- amorphous Si59N41 at 2.867 g/cm³: r2SCAN+rVV10 (remark: a learned potential made the glass) specific heat capacity in the harmonic approximation at 500 K 0.916 J/(g K), specific heat capacity in the harmonic approximation at 600 K 0.968 J/(g K)
- amorphous Fe76Co14B10: r2SCAN (remark: a learned potential made the glass; some cells are partly ordered) specific heat capacity in the harmonic approximation at 100 K 0.234 J/(g K), specific heat capacity in the harmonic approximation at 150 K 0.327 J/(g K), specific heat capacity in the harmonic approximation at 200 K 0.379 J/(g K), specific heat capacity in the harmonic approximation at 250 K 0.409 J/(g K), specific heat capacity in the harmonic approximation at 300 K 0.428 J/(g K), specific heat capacity in the harmonic approximation at 400 K 0.449 J/(g K)
- amorphous Ge₀.₀₅Sb₀.₅₈S₀.₃₇: r2SCAN+rVV10 (remark: a learned potential made the glass) specific heat capacity in the harmonic approximation at 100 K 0.200 J/(g K), specific heat capacity in the harmonic approximation at 150 K 0.238 J/(g K), specific heat capacity in the harmonic approximation at 200 K 0.257 J/(g K), specific heat capacity in the harmonic approximation at 250 K 0.267 J/(g K), specific heat capacity in the harmonic approximation at 300 K 0.274 J/(g K), specific heat capacity in the harmonic approximation at 400 K 0.280 J/(g K)
- amorphous Hf–O (33.3 at.% Hf and 66.7 at.% O), point defect Kᵢ, mean over sites: HSE06 (remark: this method failed its lab check; a learned potential made the glass; the carrier often lies away from the defect) trap level E_t − E_v (+/0) 4.83 eV, trap depth E_c − E_t (+/0) 0.83 eV